First-principles data

## N_O defect in amorphous InGaZnO4, mean across sites
r2SCAN results
remark: a learned potential made the glass; not checked against measurements, and a related check on crystals missed; the RPA puts such levels lower in energy
transition level ε(+1/−1) measured down from the CBM: 0.74 eV